DFT results

crystal & symmetry & theory & lightness in the CIE L*a*b* color space & CIELAB red-green coordinate a* & CIE b* & CIELAB chroma \\
\hline
Ti8CN2 & C2/m & DFT (r2SCAN) & 77 & -1 & 2 & 3 \\